DFT results

[r2SCANh] CrGeRuO6 in P42nm: maximum local magnetic moment = 2.31 μ_B, magnetization = 0.00 T
[DFT-r2SCAN] Ca4Y2Pb2CO in P4/mmm, (110) surface: surface energy = 1.09 J m-2
[DD-r2SCANH with spin-orbit coupling] V2Hg3O6 in #2: smallest vertical gap relative to the band gap Eg, both from DD-r2SCANH = 0.45 eV
[DFT-r2SCAN] Pb2Ba in #62: crystallographic density Dx = 7.87 g/cm^3, decomposition energy ΔEd (compound minus competing phases) = 28 meV per atom, atomization energy per atom = 3.18 eV atom⁻¹
[r2SCAN+rVV10] ZnAs2Cl2 in #10, (0 0 1) face: surface energy = 0.11 J m-2
[DFT-r2SCAN] InRu3Sc2 in #164, (01-12) face: workfunction = 3.69 eV
[r2SCAN+rVV10] Nd4O5Se in #164: compression modulus = 125 GPa
[DFT (LDA)] Ta2Ti2C3Cl2 in #164: net spin moment = 0.00 μB/atom
[DFT-PBEsol] Be3Co3SiB2 in #189, (30-32) face, NM calculation: surface energy = 1.82 J m-2
[DFT-r2SCAN] Zn5MgCs4Te8 in #5: ΔHf = -0.93 eV atom⁻¹
[r2SCAN+rVV10] TlTe3 in #229, (3 1 0) face: surface energy = 0.22 J m-2
[DFT-r2SCAN] In8Hf2O15 in C2/c, (10-1) surface: workfunction = 4.14 eV